First-principles data

compound  system  functional  remark  net s spin on the atom (in its PAW sphere) [electrons]  net p spin on the atom (in its PAW sphere) [electrons]  net d spin on the atom (in its PAW sphere) [electrons]
melt-quenched amorphous InGaZnO4 (quench rate 270 K/ps)  In atom (neighbours O at 2.06, 2.15, 2.19, 2.20, 2.21 and 2.37 Å; nearest metal Ga at 3.09 Å; 3.48 Å from the defect) at interstitial H (charge 0; as H on metal; nearest metals Zn at 1.7 Å, Ga at 2.4 Å, Zn at 2.5 Å, Ga at 2.8 Å and In at 3.0 Å)  r2SCAN  a learned potential made the glass; the structure isn't a minimum in HSE06; this form is never the stable one in HSE06  -0.001  -0.001  0.001